Calculated properties

ZnW2Cu12 [C2/m] | PET-OMat-S (machine-learned potential) | bulk modulus B<sub>0</sub>: 151 GPa
Sr<sub>2</sub>VN<sub>3</sub> [C2/c, no. 15] | HSE06 hybrid DFT | atomic volume: 16.0 Å³ per atom
Ti<sub>2</sub>MnIr<sub>2</sub>NiAl<sub>2</sub> [P-4m2, no. 115], Ag at the Ni position, 1-in-4 replacement | DFT (PBEsol) | density of states within about 0.4 eV of the Fermi energy: 0.439 states/eV per atom
InAl<sub>5</sub>N<sub>4</sub>P<sub>2</sub> [Cm, no. 8], Ge at the Al position (site 3 of 5), 1-in-15 replacement | BEEF-vdW (remark: doubtful: it includes the strain energy of another functional's geometry) | ΔE<sub>sub</sub>: 2.07 eV
BiInSb<sub>2</sub>Se<sub>6</sub> [Cm, no. 8], isolated sheet, 1 layer thick | HSEsol | calculated band-gap energy: 1.16 eV
SrHgO<sub>2</sub> [R-3m, no. 166] | DFT (PBEsol) | calculated widest gap in the density of states around E<sub>F</sub>: 2.276 eV | calculated energy separation between the highest filled and lowest empty states: 2.276 eV
SrTiSn<sub>3</sub> [P6<sub>3</sub>/mmc, no. 194], (11-20) slab, 13.8 Å thick | HISS | density of states within about 0.2 eV of the Fermi energy: 0.361 states/eV per atom
ordered Zr<sub>0.5</sub>Ti<sub>2.5</sub>O<sub>4</sub> [Cmmm, no. 65] | r2SCAN meta-GGA | formation energy: -3.04 eV/atom
AgCuSb [P4/nmm, no. 129] | r2SCAN meta-GGA | atomic volume: 18.8 Å³ per atom
RbAu<sub>2</sub>PSe<sub>4</sub> [I222, no. 23], (010) slab, 12.0 Å thick | r2SCAN meta-GGA | electron affinity χ: 3.52 eV
BaMnIrAs<sub>2</sub> [I-4m2, no. 119], (100) slab, 7.9 Å thick | DFT (PBEsol) (remark: not the ground state) | net magnetic moment μ: 0.54 μB per atom
MnFe3Ni4 [P2/m] | DFT (PBEsol) | density of states within about 0.4 eV of the Fermi energy: 1.059 states/eV per atom | DOS spin polarization near E<sub>F</sub>: 7.47 % | largest local magnetic moment (spin contribution): 2.540 μ_B
SnZnSe<sub>2</sub> [P6<sub>3</sub>mc, no. 186], isolated sheet, number of layers: 2 | HISS | calculated band-gap energy: 1.11 eV
Pd<sub>5</sub>Ni<sub>2</sub> [I4/mmm, no. 139], (100) slab, 6.7 Å thick | DFT (PBEsol) | density of states within about 0.2 eV of the Fermi energy: 1.815 states/eV per atom | DOS spin polarization near E<sub>F</sub>: -39.05 % | largest local magnetic moment (spin contribution): 0.924 μ_B
FrAuI<sub>2</sub>Cl [I4/mmm, no. 139], (100) slab, 4.1 Å thick | HISS | calculated smallest valence-to-conduction band gap at the same k-point: 2.103 eV
V<sub>3</sub>W<sub>2</sub>Mo<sub>3</sub> [Immm, no. 71], (010) slab, 10.9 Å thick | N12 (remark: doubtful: it includes the strain energy of another functional's geometry) | surface energy: 3.17 J m-2
antifluorite lithium sulfide [Fm-3m, no. 225] | DFT (PBEsol) | calculated widest gap in the density of states around E<sub>F</sub>: 3.203 eV | calculated energy separation between the highest filled and lowest empty states: 3.203 eV
CaCo<sub>2</sub>As<sub>2</sub> [Cmme, no. 67], Sr at the Ca position, 1-in-6 replacement | DFT (PBEsol) | density of states within about 0.4 eV of the Fermi energy: 0.713 states/eV per atom | DOS spin polarization near E<sub>F</sub>: 5.28 % | total spin magnetic moment of the cell: 3.053 μ_B | largest local magnetic moment (spin contribution): 0.560 μ_B
CdZn3Se2Te2 [R3m], (11-20) surface, 4.2 Å film | r²SCAN+D4 | calculated band-gap energy: 2.65 eV
MnCo<sub>3</sub>Ga<sub>4</sub> [P4/mmm, no. 123], (110) slab, 5.9 Å thick | DFT (PBEsol) (remark: doubtful: the cells may be in different spin or electronic states, so their differences needn't come from the stated change) | work function: 4.84 eV
Y<sub>2</sub>FeCo<sub>3</sub> [P6<sub>3</sub>/mmc, no. 194], (10-10) slab, 4.4 Å thick | HISS (remark: doubtful: it includes the strain energy of another functional's geometry) | surface energy: 0.76 J m-2
CaCo<sub>2</sub>SiP [I4mm, no. 107] | HSE06 hybrid DFT | calculated band-gap energy: 0.00 eV
BaRh<sub>2</sub>In [R-3m, no. 166], (10-10) slab, 6.7 Å thick | DFT (PBEsol) | work function: 3.35 eV
Ta<sub>2</sub>AlC MAX phase, Re at the Al position, 1-in-8 replacement | rVV10 | density of states within about 0.4 eV of the Fermi energy: 0.387 states/eV per atom
tetragonal BaTiRhP2 [I-4m2, tetragonal], neutral Ti on the Rh site, 25-atom cell, from the pure elements | OFR2 (remark: doubtful: it includes the strain energy of another functional's geometry) | defect formation enthalpy ΔH<sub>f</sub>: 0.02 eV
Cu<sub>8</sub>Au [Immm, no. 71] | r2SCAN meta-GGA | formation energy: 0.01 eV/atom
MgCd<sub>2</sub>Zn<sub>2</sub>O<sub>5</sub> [I-4m2, no. 119], neutral O-site vacancy (next to 4 Zn), 50-atom cell, chemical potentials of the pure elements | r²SCAN+D3(BJ) | defect formation enthalpy ΔH<sub>f</sub>: 4.13 eV
ZrTaS<sub>2</sub>Te<sub>2</sub> [P3m1, no. 156], neutral antisite Ta on the Zr sublattice, 24-atom cell, chemical potentials of the pure elements | r2SCAN meta-GGA (remark: doubtful: it includes the strain energy of another functional's geometry) | defect formation enthalpy ΔH<sub>f</sub>: 1.80 eV
TaRhAl<sub>2</sub> [P4/mmm, no. 123] | SOGGA | density of states within about 0.2 eV of the Fermi energy: 0.324 states/eV per atom
TaNbW<sub>2</sub>Co<sub>8</sub> [P3m1, no. 156], neutral W-site vacancy (next to 12 Co, 1 Nb and 3 Ta), 36-atom host supercell | r2SCAN meta-GGA | average outward displacement of the defect's nearest neighbors: -0.032 Å | largest atomic shift in the host crystal: 0.137 Å
SrCaSb [I4/mmm, no. 139] | HSE06 hybrid DFT | calculated widest gap in the density of states around E<sub>F</sub>: 0.631 eV | calculated energy separation between the highest filled and lowest empty states: 0.631 eV
MgCdSSe [Pm, no. 6], Cl at the S position (next to 3 Cd and 1 Mg), 1-in-8 replacement | DFT (PBEsol) | ΔE<sub>sub</sub>: 0.75 eV